Calculated properties

transition-state theory on optB88-vdW//r2SCAN+rVV10 run on amorphous Si₃N₄, surface groups: 4.3 NH₂/nm² + 4.3 NH/nm², reaction Co(CO)3(NO) → Co(CO)2(NO)* + CO, 1.16 nm² cell, gas at 10 Pa (remark: r2SCAN+rVV10 missed its lab check on sticking probabilities; its edge-sharing tetrahedra may be unusually reactive; one patch of a glass that a learned potential made; the adsorbed and transition states count from slightly different forms of the surface; the slab has a lower form) finished: log10 of the net rate per site in s⁻¹, ignoring competing reactions (150 °C) = -5.4, log10 of the net rate per site in s⁻¹, ignoring competing reactions (250 °C) = -4.4, log10 of the net rate per site in s⁻¹, ignoring competing reactions (350 °C) = -3.7, log10 of the net rate per site in s⁻¹, ignoring competing reactions (450 °C) = -3.1
transition-state theory on optB88-vdW//r2SCAN+rVV10 run on clean ruthenium (0001) surface, reaction [C6H5N]H* + Ta(NMe2)5 → [C6H5N]Ta(NMe2)4* + HNMe2 (Ta(NMe2)5 = pentakis(dimethylamido)tantalum) at a full inhibitor layer of aniline (bound by aniline → C6H6N* + ½ H2; 1.9 per nm²), 1.57 nm² cell, gas at 10 Pa (remark: not checked against measurements; with estimated vibrations) finished: log10 of the net rate per site in s⁻¹, ignoring competing reactions (150 °C) = -4.6, log10 of the net rate per site in s⁻¹, ignoring competing reactions (250 °C) = -5.0, log10 of the net rate per site in s⁻¹, ignoring competing reactions (350 °C) = -5.3
transition-state theory on r2SCAN+rVV10 run on amorphous WO3 with 4.1 OH per nm² (a model of tungsten's native oxide), reaction O-H* + Hf(NEtMe)4 → O-Hf(NEtMe)3* + HNEtMe (Hf(NEtMe)4 = tetrakis(ethylmethylamido)hafnium), 1.46 nm² cell, gas at 10 Pa (remark: this method missed its lab check on sticking probabilities; an upper limit; no saddle was found; one patch of a glass that a learned potential made) finished: log10 of the net rate per site in s⁻¹, ignoring competing reactions (150 °C) = 4.1, log10 of the net rate per site in s⁻¹, ignoring competing reactions (250 °C) = 4.1, log10 of the net rate per site in s⁻¹, ignoring competing reactions (350 °C) = 4.0, log10 of the net rate per site in s⁻¹, ignoring competing reactions (450 °C) = 4.0
transition-state theory on r2SCAN+rVV10 run on clean tungsten (110) surface, reaction Mo(cht)(CO)3 → C10H7MoO3* + H* (by C-H scission; Mo(cht)(CO)3 = tricarbonyl(cycloheptatriene)molybdenum) at a full inhibitor layer of 3-hexyne (bound by hexyne → C6H9* + ½ H2; 3.4 per nm²), 1.48 nm² cell, gas at 10 Pa (remark: not checked against measurements; assumes that the H is carried off; from a constrained structure, not a true saddle; the top may be a constrained point on the way into the layer; with estimated vibrations) finished: log10 of the net rate per site in s⁻¹, ignoring competing reactions (150 °C) = -36.5, log10 of the net rate per site in s⁻¹, ignoring competing reactions (250 °C) = -30.4, log10 of the net rate per site in s⁻¹, ignoring competing reactions (350 °C) = -26.2
transition-state theory on rev-vdW-DF2//r2SCAN+rVV10 run on amorphous Al₂O₃ with 7.2 OH/nm², reaction AcOH → OAc* + H* (by O-H scission; AcOH = acetic acid), 1.11 nm² cell, gas at 10 Pa (remark: this method missed its lab check on sticking probabilities; includes a surface proton's move; one patch of a glass that a learned potential made; the product can fall back, so it assumes a further step that takes 1 s; the slab has a lower form) finished: log10 of the net rate per site in s⁻¹, ignoring competing reactions (150 °C) = 0.2, log10 of the net rate per site in s⁻¹, ignoring competing reactions (250 °C) = -1.3, log10 of the net rate per site in s⁻¹, ignoring competing reactions (350 °C) = -3.2, log10 of the net rate per site in s⁻¹, ignoring competing reactions (450 °C) = -4.5
transition-state theory on ωB97M-V//r2SCAN+rVV10 run on amorphous HfO2 with 6.7 OH per nm², reaction OH* + HexSH → C6H13S* + H2O (HexSH = hexanethiol), 1.19 nm² cell, gas at 10 Pa (remark: r2SCAN+rVV10 missed its lab check on sticking probabilities; a higher saddle may lie on the way; an approximate top, which may be no true saddle; one patch of a glass that a learned potential made) finished: log10 of the net rate per site in s⁻¹, ignoring competing reactions (150 °C) = 4.3, log10 of the net rate per site in s⁻¹, ignoring competing reactions (250 °C) = 4.3, log10 of the net rate per site in s⁻¹, ignoring competing reactions (350 °C) = 4.0, log10 of the net rate per site in s⁻¹, ignoring competing reactions (450 °C) = 3.5
transition-state theory on optB88-vdW//r2SCAN+rVV10 run on clean cobalt (0001) surface, reaction HfI4 → HfI3* + I*, 0.84 nm² cell, gas at 10 Pa (remark: r2SCAN+rVV10 missed its lab check on sticking probabilities; the product can fall back, so it assumes a further step that takes 1 s) finished: log10 of the net rate per site in s⁻¹, ignoring competing reactions (150 °C) = -1.2, log10 of the net rate per site in s⁻¹, ignoring competing reactions (250 °C) = -1.0, log10 of the net rate per site in s⁻¹, ignoring competing reactions (350 °C) = -0.8, log10 of the net rate per site in s⁻¹, ignoring competing reactions (450 °C) = -0.7
transition-state theory on optB88-vdW//r2SCAN+rVV10 run on amorphous SiO₂ with 4.1 OH/nm², reaction O-H* + Ru(acac)3 → O-Ru(acac)2* + Hacac (Ru(acac)3 = tris(acetylacetonato)ruthenium) at a full inhibitor layer of acetic acid (bound by AcOH + OH* → C2H3O2* + H2O; 3.4 per nm²), 1.45 nm² cell, gas at 10 Pa (remark: not checked against measurements; an unconfirmed saddle; crowded by its periodic images; one patch of a glass that a learned potential made; the slab has a lower form; with estimated vibrations) finished: log10 of the net rate per site in s⁻¹, ignoring competing reactions (150 °C) = -18.8, log10 of the net rate per site in s⁻¹, ignoring competing reactions (250 °C) = -13.4, log10 of the net rate per site in s⁻¹, ignoring competing reactions (350 °C) = -11.7
transition-state theory on r2SCAN+rVV10 run on clean TiN(100), reaction [C2H3O2]* + WCl5 → Cl* + [C2H3O2]WCl4* at a full inhibitor layer of acetic acid (bound by AcOH → C2H3O2* + ½ H2; 5.6 per nm²), 1.78 nm² cell, gas at 10 Pa (remark: not checked against measurements; an unconfirmed saddle; each molecule is taken to wait as the bound ion; in the adsorbed product the ligand only bridges to the surface; the adsorbed precursor is ionized, so this holds only at about one per cell; the product can fall back, so it assumes a further step that takes 1 s; with estimated vibrations) finished: log10 of the net rate per site in s⁻¹, ignoring competing reactions (250 °C) = -7.5, log10 of the net rate per site in s⁻¹, ignoring competing reactions (400 °C) = -9.1, log10 of the net rate per site in s⁻¹, ignoring competing reactions (550 °C) = -10.1
transition-state theory on optB88-vdW//r2SCAN+rVV10 run on clean copper (111) surface, reaction Hf(OtBu)4 → Hf(OtBu)3* + OtBu* (Hf(OtBu)4 = tetrakis(tert-butoxo)hafnium) at a full inhibitor layer of pyridine (bound by pyridine → C5H4N* + ½ H2; 4.7 per nm²), 1.48 nm² cell, gas at 10 Pa (remark: not checked against measurements; a surface atom is drawn up, over an unknown barrier; from a constrained structure, not a true saddle; the final products' energy is unknown; with estimated vibrations) finished: log10 of the net rate per site in s⁻¹, ignoring competing reactions (150 °C) = -37.4, log10 of the net rate per site in s⁻¹, ignoring competing reactions (250 °C) = -31.1, log10 of the net rate per site in s⁻¹, ignoring competing reactions (350 °C) = -26.8
transition-state theory on r2SCAN+rVV10 run on native oxide of Co metal (wurtzite CoO(0001) model, 5.7 bridging OH groups per nm²), reaction Ru(EtCp)2 → C14H17Ru* + H* (by C-H scission; Ru(EtCp)2 = bis(ethylcyclopentadienyl)ruthenium) at a full inhibitor layer of acetic acid (bound by AcOH + OH* → C2H3O2* + H2O; 5.7 per nm²), 1.40 nm² cell, gas at 10 Pa (remark: not checked against measurements; a higher saddle may lie on the way; the product can fall back, so it assumes a further step that takes 1 s; with estimated vibrations) finished: log10 of the net rate per site in s⁻¹, ignoring competing reactions (150 °C) = -35.8, log10 of the net rate per site in s⁻¹, ignoring competing reactions (250 °C) = -31.7, log10 of the net rate per site in s⁻¹, ignoring competing reactions (350 °C) = -28.9
transition-state theory on r2SCAN+rVV10 run on amorphous MoO₃ with 4.1 × 10¹⁴ OH/cm² (model of Mo native oxide), reaction O-H* + Ru(acac)2(CO)2 → O-Ru(acac)(CO)2* + Hacac (Ru(acac)2(CO)2 = bis(acetylacetonato)dicarbonylruthenium), 1.46 nm² cell, gas at 10 Pa (remark: this method missed its lab check on sticking probabilities; an upper limit; from a constrained structure, not a true saddle; one patch of a glass that a learned potential made; with estimated vibrations) finished: log10 of the net rate per site in s⁻¹, ignoring competing reactions (150 °C) = 0.0, log10 of the net rate per site in s⁻¹, ignoring competing reactions (250 °C) = -0.9, log10 of the net rate per site in s⁻¹, ignoring competing reactions (350 °C) = -1.5, log10 of the net rate per site in s⁻¹, ignoring competing reactions (450 °C) = -1.9
transition-state theory on HSE06-D3(BJ)//r2SCAN+rVV10 run on Si(110), with one H on each top Si atom, reaction Si-H* + PH2(tBu) → Si-PH(tBu)* + H2 (PH2(tBu) = (tert-butyl)phosphine), 1.25 nm² cell, gas at 10 Pa (remark: r2SCAN+rVV10 missed its lab check on sticking probabilities; with estimated vibrations) finished: log10 of the net rate per site in s⁻¹, ignoring competing reactions (150 °C) = -17.9, log10 of the net rate per site in s⁻¹, ignoring competing reactions (250 °C) = -14.4, log10 of the net rate per site in s⁻¹, ignoring competing reactions (350 °C) = -12.0, log10 of the net rate per site in s⁻¹, ignoring competing reactions (450 °C) = -10.3
transition-state theory on optB88-vdW//r2SCAN+rVV10 run on native copper oxide modeled as Cu₂O(100) with 5.6 bridging OH nm⁻², reaction Ru(EtCp)2 → C14H17Ru* + H* (by C-H scission, and then H2O leaves to the gas; Ru(EtCp)2 = bis(ethylcyclopentadienyl)ruthenium) at a full inhibitor layer of acetylacetone (enol) (bound by Hacac + OH* → C5H7O2* + H2O; 2.8 per nm²), less one molecule per cell,, 1.43 nm² cell, gas at 10 Pa (remark: not checked against measurements; with estimated vibrations) finished: log10 of the net rate per site in s⁻¹, ignoring competing reactions (150 °C) = -5.5, log10 of the net rate per site in s⁻¹, ignoring competing reactions (250 °C) = -4.7, log10 of the net rate per site in s⁻¹, ignoring competing reactions (350 °C) = -4.0
transition-state theory on rev-vdW-DF2//r2SCAN+rVV10 run on amorphous TiO₂ with 4.1 OH/nm², reaction O-H* + MoF6 → O-MoF5* + HF (with that O pulled off the surface in the product's settled form), 1.46 nm² cell, gas at 10 Pa (remark: this method missed its lab check on sticking probabilities; a higher saddle may lie on the way; an unconfirmed saddle; one patch of a glass that a learned potential made; with estimated vibrations) finished: log10 of the net rate per site in s⁻¹, ignoring competing reactions (150 °C) = -0.1, log10 of the net rate per site in s⁻¹, ignoring competing reactions (250 °C) = -0.1, log10 of the net rate per site in s⁻¹, ignoring competing reactions (350 °C) = -0.1, log10 of the net rate per site in s⁻¹, ignoring competing reactions (450 °C) = -0.1
transition-state theory on r2SCAN+rVV10 run on non-crystalline RuO₂ skin on Ru(0001) carrying 3.8 OH groups per nm² (native oxide of ruthenium, modelled), reaction MoCl5 → MoCl4* + Cl* at a full inhibitor layer of acetic acid (bound by AcOH + OH* → C2H3O2* + H2O; 3.8 per nm²), less one molecule per cell,, 1.57 nm² cell, gas at 10 Pa (remark: not checked against measurements; one patch of a glass that a learned potential made; the product can fall back, so it assumes a further step that takes 1 s; the reference layer relaxed to a lower form; with estimated vibrations) finished: log10 of the net rate per site in s⁻¹, ignoring competing reactions (250 °C) = 0.5, log10 of the net rate per site in s⁻¹, ignoring competing reactions (400 °C) = -0.1, log10 of the net rate per site in s⁻¹, ignoring competing reactions (550 °C) = -2.6
transition-state theory on r2SCAN+rVV10 run on 4H-SiC(0001), with one OH on each top Si atom, reaction O-H* + Hf(NMe2)4 → O-Hf(NMe2)3* + HNMe2 (with further changes of bonds; Hf(NMe2)4 = tetrakis(dimethylamido)hafnium), 0.98 nm² cell, gas at 10 Pa (remark: this method missed its lab check on sticking probabilities; includes a surface proton's move; no saddle was found; on the hexagonally stacked one of this polytype's two terraces; other bonds change too) finished: log10 of the net rate per site in s⁻¹, ignoring competing reactions (150 °C) = 4.1, log10 of the net rate per site in s⁻¹, ignoring competing reactions (250 °C) = 3.7, log10 of the net rate per site in s⁻¹, ignoring competing reactions (350 °C) = 2.1, log10 of the net rate per site in s⁻¹, ignoring competing reactions (450 °C) = 0.8
transition-state theory on optB88-vdW//r2SCAN+rVV10 run on hydroxylated monoclinic ZrO2(-111), with 4.5 bridging OH per nm², reaction Mo(PhEt)2 → Mo(PhEt)* + PhEt (Mo(PhEt)2 = bis(ethylbenzene)molybdenum), 1.33 nm² cell, gas at 10 Pa (remark: r2SCAN+rVV10 missed its lab check on sticking probabilities; a higher saddle may lie on the way; a lower path may exist; an upper limit) finished: log10 of the net rate per site in s⁻¹, ignoring competing reactions (150 °C) = -6.8, log10 of the net rate per site in s⁻¹, ignoring competing reactions (250 °C) = -5.7, log10 of the net rate per site in s⁻¹, ignoring competing reactions (350 °C) = -4.9, log10 of the net rate per site in s⁻¹, ignoring competing reactions (450 °C) = -4.4
transition-state theory on r2SCAN+rVV10 run on bare Mo(110), reaction MoCl5 → MoCl4* + Cl* at a full inhibitor layer of butanal (bound by butanal → C4H7O* + ½ H2; 5.9 per nm²), 1.54 nm² cell, gas at 10 Pa (remark: not checked against measurements; each molecule is taken to wait as the bound ion; from a constrained structure, not a true saddle; other bonds change too; the adsorbed precursor is ionized, so this holds only at about one per cell; the inhibitors move aside, over an unknown barrier; the product can fall back, so it assumes a further step that takes 1 s; the rate leaves out the wait in a deeper state, so may be far too fast; the top may be a constrained point on the way into the layer; with estimated vibrations) finished: log10 of the net rate per site in s⁻¹, ignoring competing reactions (250 °C) = -1.7, log10 of the net rate per site in s⁻¹, ignoring competing reactions (400 °C) = -2.8, log10 of the net rate per site in s⁻¹, ignoring competing reactions (550 °C) = -4.8